First-principles data

- AlxGa1−xP (x = 0.4375)/InxAl1−xP (x = 0.1875) interface, (001) orientation, at the in-plane lattice constant of Al0.4375Ga0.5625P: HSE06 with spin–orbit coupling electron barrier from the first layer into the second -0.276 eV, hole barrier from the first layer into the second 0.134 eV, calculated first layer's gap 2.235 eV, calculated second layer's gap 2.093 eV
- GaSb/Al0.9375Ga0.0625As0.25Sb0.75 interface, (001) orientation, at the in-plane lattice constant of GaSb: HSE06 with spin–orbit coupling electron barrier from the first layer into the second 0.269 eV, hole barrier from the first layer into the second 0.513 eV, calculated first layer's gap 0.589 eV, calculated second layer's gap 1.371 eV